First-principles data

- amorphous In-Ga-Zn oxide (In:Ga:Zn = 1:4:1), Ga atom (neighbours O at 1.83, 1.88 and 1.96 Å; H at 1.54 Å; nearest metal Ga at 2.81 Å; 1.54 Å from the defect) at interstitial H (charge -1; as H on metal; nearest metals Ga at 1.5 Å, Ga at 2.6 Å, Ga at 2.6 Å, In at 2.9 Å and Zn at 3.2 Å): HSE06 ΔSCF on r2SCAN geometries (remark: not checked against measurements; a learned potential made the glass; usually not the lowest form at this charge; includes a lasting rearrangement of the glass; without the cell's charged background, about 0.2 eV higher per unit of positive charge) Ga 2p core-level shift (CLS) from the mean Ga binding energy in the pristine film -0.09 eV
- epitaxial Al₀.₂₅Ga₀.₇₅N on GaN(0001) with no misfit strain relaxation, Ga atom (bonded to 3 N at 1.97 to 2.08 Å and 1 Ga at 2.67 Å; 1.8 Å from the defect's centre; 3.5 Å into the GaN from the interface at the Ga face (0001) of GaN) at an N vacancy (charge -1; 4.2 Å into the GaN from the interface at the Ga face (0001) of GaN) in a stack: PBEsol ΔSCF on HSE06 geometries (remark: atoms' shifts narrowly missed their lab check; one small model of the interface; the alloy is an ordered stand-in) Ga 2p core-level shift relative to the same atom in the defect-free structure -0.79 eV, Ga 2p chemical shift due to initial-state effects, relative to the same atom in the defect-free system -0.29 eV, final-state term of ΔE_B(Ga 2p) relative to the same atom in the defect-free model -0.50 eV
- Si₃N₄ on polar-face Al₀.₂₅Ga₀.₇₅N, Ga atom (bonded to 4 N at 1.92 to 1.95 Å; 2.2 Å from the defect's centre; 6.0 Å into the Al0.25Ga0.75N from the interface at the metal face (0001) of Al0.25Ga0.75N) at interstitial H (charge +1; 3.9 Å into the Al0.25Ga0.75N from the interface at the metal face (0001) of Al0.25Ga0.75N) in a stack: r2SCAN ΔSCF on HSE06 geometries (remark: atoms' shifts narrowly missed their lab check; one small model of the interface) Ga 2p core-level shift relative to the mean binding energy inside defect-free Al₀.₂₅Ga₀.₇₅N 0.44 eV
- Al₂SiO₅ on (0001)-oriented GaN, Ga atom (bonded to 3 N at 1.98 to 2.00 Å; 0.0 Å from the defect's centre; 0.8 Å into the GaN from the interface at the Ga face (0001) of GaN) at a Ga dangling bond (backed by three N) (charge 0; spin moment 1 μB; 0.8 Å into the GaN from the interface at the Ga face (0001) of GaN) in a stack: r2SCAN ΔSCF on HSE06 geometries (remark: atoms' shifts narrowly missed their lab check; one small model of the interface; the mean of any spin-split line) Ga 2p core-level shift relative to the same atom in the defect-free structure -0.01 eV
- baddeleyite (zirconium(IV) oxide), Cl-Ga pair (ClO–GaZr), charge 0, on the O site with 3 Zr at 2.05 to 2.16 Å, atom: Ga with 5 O at 1.89 to 2.10 Å and 1 Cl at 2.31 Å, part of the defect: HSE06 ΔSCF on r2SCAN geometries (remark: such values missed their lab check, which had only other elements) Ga 2p core-level shift with respect to Ga_Zr in the -1 charge state 0.24 eV
- a-InGaO (In:Ga = 1:5), nearest metal to an H on metal at an O vacancy holding one H (charge +1): HSE06 ΔSCF on r2SCAN geometries (remark: not checked against measurements; a learned potential made the glass; without the cell's charged background, about 0.2 eV higher per unit of positive charge; some sites aren't minima in HSE06; some sites include a lasting rearrangement of the glass) mean Ga 2p core-level binding-energy shift over 24 Ga sites (relative to the Ga mean in the defect-free film) 0.09 eV, lowest Ga 2p binding energy shift among 24 Ga sites with respect to the Ga average in the defect-free film -0.51 eV, E_b(Ga 2p, highest of 24 Ga sites) − E_b(Ga 2p, defect-free film mean) 0.82 eV, mean Ga 2p binding-energy shift of the 16 sites coordinated by 3 O and 1 H, referenced to the mean for Ga in the defect-free film 0.09 eV, mean Ga 2p binding-energy shift of the 8 sites coordinated by 4 O and 1 H, referenced to the mean for Ga in the defect-free film 0.10 eV
- a-GaZnO (Ga:Zn = 2:1), Ga atom (with a share of the trapped electrons; neighbours O at 1.86, 1.88 and 1.96 Å; nearest metal Ga at 2.46 Å; 1.48 Å from the defect) at an O vacancy (charge 0; the missing O was bonded to 3 Ga; nearest metals Ga at 1.5 Å, Ga at 1.9 Å, Ga at 2.2 Å, Ga at 3.1 Å and Zn at 3.4 Å): LAK ΔSCF on r2SCAN geometries (remark: not checked against measurements; a learned potential made the glass; includes a lasting rearrangement of the glass) Ga 2p core-level shift (CLS) from the mean Ga binding energy in the pristine film -0.40 eV
- amorphous InGaZnO_x (In/Ga/Zn molar ratio 3/2/1), Ga atom (with a share of the trapped electrons; neighbours O at 1.85, 1.89 and 2.02 Å; nearest metal In at 2.63 Å; 1.53 Å from the defect) at an O vacancy (charge 0; the missing O was bonded to 1 In and 2 Ga; nearest metals Ga at 1.5 Å, In at 1.9 Å, Ga at 2.2 Å, Ga at 3.4 Å and Ga at 3.5 Å): LAK ΔSCF on r2SCAN geometries (remark: not checked against measurements; a learned potential made the glass) Ga 2p core-level shift (CLS) from the mean Ga binding energy in the pristine film -0.64 eV